Calculated properties

| Formula | Case | Theory | Remark | Molecular E_ads, negative for exothermic adsorption [eV] |
|---|---|---|---|---|
| amorphous Si₃N₄ with surface densities of 4.3 NH₂ and 4.3 NH per nm² | phenol adsorbed, 1.16 nm² surface unit cell | optB88-vdW//r2SCAN+rVV10 | not checked against measurements; one patch of a glass that a learned potential made; the slab has a lower form | -1.17 |
| non-crystalline Al₂O₃ with 7.2 surface OH groups per square nanometer | H2O adsorbed on a full inhibitor layer of acetylacetone (enol) (bound by Hacac + OH* → C5H7O2* + H2O; 3.6 per nm²), 1.11 nm² surface unit cell | optB88-vdW//r2SCAN+rVV10 | r2SCAN+rVV10 missed its lab check on layers' densities and losses; one patch of a glass that a learned potential made; the slab has a lower form | -0.89 |
| bare tungsten(110) | tricarbonyl(cycloheptatriene)molybdenum adsorbed on a full inhibitor layer of acetic acid (bound by AcOH → C2H3O2* + ½ H2; 7.4 per nm²), less one molecule per cell,, 1.48 nm² surface unit cell | rev-vdW-DF2//r2SCAN+rVV10 | not checked against measurements | -0.45 |
| bare molybdenum(110) | HfCl4 adsorbed on a full inhibitor layer of pyridine (bound by pyridine → C5H4N* + ½ H2; 4.6 per nm²), less one molecule per cell,, 1.54 nm² surface unit cell | rev-vdW-DF2//r2SCAN+rVV10 | not checked against measurements; the inhibitors move aside, over an unknown barrier | -1.19 |
| bare Ru(0001) | RuO4 adsorbed on a full inhibitor layer of trimethylamine (bound by NMe3 → C3H8N* + ½ H2; 3.2 per nm²), 1.57 nm² cell | r2SCAN+rVV10 | not checked against measurements | -4.32 |
| non-crystalline Ta₂O₅ with 4.7 surface OH groups per square nanometer | MoCl5 adsorbed on a full inhibitor layer of bis(dimethylamino)dimethylsilane (bound by SiMe2(NMe2)2 + H* → SiC4H12N* + C2H7N; 3.1 per nm²), less one molecule per cell,, 1.27 nm² surface unit cell | optB88-vdW//r2SCAN+rVV10 | not checked against measurements; one patch of a glass that a learned potential made; the adsorbed precursor is ionized, so this holds only at about one per cell; the slab has a lower form | -1.08 |
| TiN(100) (clean surface) | MoF6 adsorbed on a full inhibitor layer of butanethiol (bound by BuSH → C4H9S* + ½ H2; 5.6 per nm²), less one molecule per cell,, 1.78 nm² surface unit cell | rev-vdW-DF2//r2SCAN+rVV10 | not checked against measurements; it binds more strongly between the inhibitors; the adsorbed precursor is ionized, so this holds only at about one per cell; the reference layer relaxed to a lower form | -0.90 |
| non-crystalline HfO₂ with 6.7 surface OH groups per square nanometer | tricarbonyl(trimethylenemethane)ruthenium adsorbed on a full inhibitor layer of butylphosphonic acid (bound by BuPO3H2 + OH* → PC4H10O3* + H2O; 3.3 per nm²), less one molecule per cell,, 1.19 nm² surface unit cell | optB88-vdW//r2SCAN+rVV10 | not checked against measurements; one patch of a glass that a learned potential made | -1.00 |
| hydroxylated monoclinic ZrO₂ (1̄11) surface with a bridging OH density of 4.5 nm⁻² | tricarbonyl(trimethylenemethane)ruthenium adsorbed on a full inhibitor layer of 3-hexyne (bound by hexyne + H* → C6H11*; 3.0 per nm²), less one molecule per cell,, 1.33 nm² surface unit cell | rev-vdW-DF2//r2SCAN+rVV10 | not checked against measurements; includes a rearrangement of the surface; the reference layer relaxed to a lower form | -0.38 |
| methylated a-SiO₂ slab modeling SiOCH, bearing 2.8 Si-CH₃ groups and 1.4 OH groups per nm² | (dimethylamino)trimethylsilane adsorbed, 1.45 nm² surface unit cell | rev-vdW-DF2//r2SCAN+rVV10 | not checked against measurements; one patch of a glass that a learned potential made; the slab may have a lower form | -0.79 |
| 2×1-reconstructed Si(100) with both atoms of each dimer terminated by one H apiece | 3-hexyne adsorbed, 1.18 nm² surface unit cell | optB88-vdW//r2SCAN+rVV10 | not checked against measurements | -0.51 |
| bare copper(111) | tetrakis(dimethylamido)hafnium adsorbed on a full inhibitor layer of 2,2,6,6-tetramethyl-3,5-heptanedione (enol) (bound by Hthd → C11H19O2* + ½ H2; 1.3 per nm²), less one molecule per cell,, 1.48 nm² surface unit cell | optB88-vdW//r2SCAN+rVV10 | not checked against measurements | -1.78 |
| native oxide of molybdenum, modeled as amorphous MoO₃ with 4.1 OH per nm² | MoO2Cl2 adsorbed on a full inhibitor layer of (dimethylamino)trimethylsilane (bound by SiMe3(NMe2) + H* → SiC3H9* + C2H7N; 2.7 per nm²), less one molecule per cell,, 1.46 nm² surface unit cell | ωB97M-V//r2SCAN+rVV10 | not checked against measurements; one patch of a glass that a learned potential made | -0.96 |